compound & symmetry & case & theory & remark & result \\
\hline
CaNi₂P₂O₈ & R-3 & neutral O-site vacancy (VO) (1-fold site), 52-site supercell & HSE06 hybrid DFT & - & calculated largest gap near EF 3.679 eV; calculated occupied-unoccupied gap 3.679 eV; net spin magnetisation per cell 0.000 μB; largest local magnetic moment (spin contribution) 1.760 μB \\
Hf2C & R-3m & - & r2SCAN meta-GGA & - & mean density of states in a window of roughly ±0.2 eV centred on EF 0.582 states/eV per atom; average vF 3.929 10⁵ m/s \\
Sr₃CaRu₂O₉ & P2₁/c & - & r²SCAN+D3(BJ) & not the ground state; doubtful: it includes the strain energy of another functional's geometry & formation energy -2.40 eV atom⁻¹ \\
Sr₄SbP₂ & I-42d & - & optB88-vdW & - & mean density of states in a window of roughly ±0.4 eV centred on EF 0.811 states/eV per atom \\
TaNb₇As₂P₆ & Cm & - & r2SCAN meta-GGA & - & mean density of states in a window of roughly ±0.4 eV centred on EF 0.225 states/eV per atom \\
LiTcF6 & Fm-3m & neutral F vacancy, 32-atom cell & DFT (PBEsol) & doubtful: the average over energy may be far from the value at the Fermi level itself, and can even change the other way & mean density of states in a window of roughly ±0.4 eV centred on EF 1.032 states/eV per atom \\
Pd₁₀ZnCuBi₂ & I4/mmm & - & PET-OMat-S (machine-learned potential) & - & mean atomic volume 17.4 Å³/atom \\
NbW₅Mo₂ & C2/m & - & HISS & - & mean density of states in a window of roughly ±0.4 eV centred on EF 0.302 states/eV per atom \\
Mg₃BN₃ & P4/mmm & neutral B self-interstitial (Bᵢ), 56-site supercell & r2SCAN meta-GGA & - & maximum host-atom displacement 0.726 Å \\
Mn₂FeCoAl₂ & P4mm & - & DFT (PBEsol) & - & bulk modulus K 192 GPa \\
BaRhCu₂ (11-20) surface & R3m & slab thickness = 4.3 Å & HSE06 hybrid DFT & - & calculated bandgap energy 0.00 eV \\
SnPbS₂ & Pmmm & neutral Sn antisite on the Pb site (SnPb) (site 1 of 2), 24-atom supercell, referenced to the pure elements & DFT (PBEsol) & - & E_form 0.19 eV \\